First-principles data

compound; symmetry; system; method; result; experiment
AgBr6CuHgZn; C2; -; r2SCAN+rVV10; magnetization M 0.00 Bohr magnetons per atom; -
Cs2NiTe2; Pbam; (601) face, ISPIN = 1; r2SCAN+rVV10; surface energy σ 0.38 J/m^2; -
linzhiite (iron disilicide); -; -; DFT (r2SCAN); "volumetric mass density 5.07 g/cm^3; E_compound − E_competing phases 71 meV/atom; cohesive energy per atom 4.88 eV/atom; D(EF) 0.30 per eV per atom"; density = 4.99 g/cm³ (ferdisilicite (tetragonal))
CuK3O3; P42/mnm; -; r2SCAN+U; "volumetric mass density 3.12 g/cm^3; E_compound − E_competing phases 31 meV/atom"; -
CdHf3N4; Pm-3m; -; DFT (r2SCAN); cell volume per atom 12.0 Å^3/atom; -
Cs2F2SZn; Pnma; temperature: 300; Boltzmann equation in the hybrid HSE06; HSE06 mean relative line width of the phonon modes at room temperature from the Peierls-Boltzmann equation 7.58 %; -
CaCuZn4; P-6m2; element: Zn; r2SCAN, harmonic; "r2SCAN wavenumber of the lowest Γ-point optical phonon (negative when imaginary) 93 cm-1; highest zone-centre mode frequency from r²SCAN, neglecting LO–TO splitting 234 cm-1; min. cell-doubling phonon freq. (r2SCAN, imaginary as negative) 50 cm-1; phonon ω_min (r2SCAN, negative if imaginary, else 0) 0 cm-1; highest phonon frequency calculated with r2SCAN 260 cm-1; ⟨ωph⟩ (r2SCAN) 140 cm-1"; -
Ir2MgSe4; Fd-3m; -; DFT (r2SCAN); cell volume per atom 21.6 Å^3/atom; -
Lu3Cu6ScIn2O12; C2/m; -; r2SCAN+U; magnetization M 0.00 Bohr magnetons per atom; -
4H-zinc sulfide; -; -; HSE06 with independent particles; "HSE06 Abbe number 20.1; electronic contribution to the relative permittivity from HSE06 bands at the independent-particle level 4.94; α_HSE06(193 nm) 78.74 per μm"; ZnS (phase not stated): electronic permittivity = 5.13
iron oxyfluoride; Pmn21; temperature: 300, grain: 50; Boltzmann equation in r2SCAN+U; "average phonon linewidth-to-frequency ratio at room temperature from the Boltzmann transport equation with r2SCAN+U 2.46 %; wave-like tunneling fraction of the lattice thermal conductivity at room temperature from the Boltzmann transport equation with r2SCAN+U 4.30 %"; -
C4Cr3Tc2; R3m; -; DFT (r2SCAN); bulk modulus B 348 GPa; -